First-principles data

HSEsol run on C4H8N10O8 [P-1, No. 2], at 1.5 GPa finished: theoretical band gap = 3.64 eV
PBE0 run on ordered In0.5Ga0.25Al0.25P [R3m, No. 160], (0001) plane strained biaxially by +1.6% finished: theoretical band gap = 2.25 eV [observed: unstrained In0.5Ga0.25Al0.25P (alloy, F-43m): band gap = 2.25 eV (disordered alloy, at direct-indirect crossover composition)]
mTASK run on BaBiSbO6 [P312, No. 149], at the lattice parameters of BaBiAsO6 finished: theoretical band gap = 3.62 eV
GW (G₀W₀@PBE) run on anatase-type zirconia finished: theoretical band gap = 5.65 eV [observed: ZrO2 (phase not stated): band gap = 5.8 eV (gate oxide)]
evGW0@r2SCAN run on ordered Hg0.25Zn0.75Se0.125S0.125Te0.75 [Cm, No. 8] finished: theoretical band gap = 1.13 eV
HSE06 run on ordered GaP0.4As0.2Sb0.4 [I-4m2, No. 119], (001) plane strained biaxially by -3% finished: theoretical band gap = 1.09 eV
PBEsol+DMFT run on GdCoAl2 [Cmmm, No. 65] (remark: 4f levels left out) finished: theoretical band gap = 0.00 eV
r2SCAN run on YCoIn5 [P4/mmm, No. 123], uniaxial [001] strain of +2.4%, laterally clamped finished: theoretical band gap = 0.00 eV
HSE06 run on Mo2CrRuN4 [P3m1, No. 156], P3m1-type order, 4% pairs of dissimilar atoms finished: theoretical band gap = 0.00 eV
evGW0@PBEsol run on Sr2Ca2MgCdP4 [Cm] finished: theoretical band gap = 2.06 eV
r2SCAN+SOC run on Rh4Cu2In2BC [I4/mmm, No. 139], applied [110]–[001] shear of +2.25% finished: theoretical band gap = 0.00 eV
HSE06+D3 run on C10H9BrClNO2 [P2_1, No. 4], at 4 GPa finished: theoretical band gap = 4.74 eV